First-principles data

| Formula | Symmetry | System | Method | Remark | Result |
|---|---|---|---|---|---|
| GaMo2Ta4Zn3 | Amm2 | - | AM05 | - | density of states within about 0.4 eV of the Fermi level 0.461 states/eV per atom |
| F4LiLu(001) | I4_1/a | 10.5 Å thin film | r²SCAN | - | surface energy 0.83 J/m² |
| CoFeTiV(110) | F-43m | 4.1 Å thin film | PBEsol | - | work function 4.37 eV |
| In2NP | P3m1 | neutral hydrogen in an interstitial position, 32-atom cell, μ_i = μ_i(pure element) | r²SCAN | - | formation energy -0.05 eV |
| PdAu2Sn4 | C2/m | (010) surface, 10.4 Å film | r²SCAN | - | surface energy 0.85 J/m² |
| Mo4Nb2W3(0001) | P-3m1 | 16.6 Å thin film | r2SCAN+SOC | - | surface energy 3.55 J/m² |
| CsCl-type FeSi(110) | - | 9.7 Å thin film | r²SCAN | - | mean distance to the nearest neighbour 2.330 Å; distance between the film's outermost nuclei 7.826 Å; shortest distance between two atoms 2.304 Å |
| MgRh5Y4 | P4/mmm | neutral yttrium vacancy (14-fold site), 40-atom simulation cell | r²SCAN | - | density of states within about 0.4 eV of the Fermi level 0.432 states/eV per atom |
| AgAlS2 | P3m1 | - | r²SCAN | - | shear modulus (Hill average) 34.58 GPa; Young's modulus (Hill average) 91.39 GPa; elastic constant C11 136.8 GPa; elastic constant C12 54.67 GPa; elastic constant C13 50.44 GPa; elastic constant C33 189.8 GPa |
| PdV | P4/mmm | - | r²SCAN | - | volume 13.9 Å³ per atom |
| Fe5Ga(100) | Cmmm | 3.9 Å thin film | PBEsol | - | work function 4.87 eV |
| Mn2CoZn | F-43m | (110) surface, 4.0 Å film | HSE06 | doubtful: it includes the strain energy of another functional's geometry | surface energy 0.38 J/m² |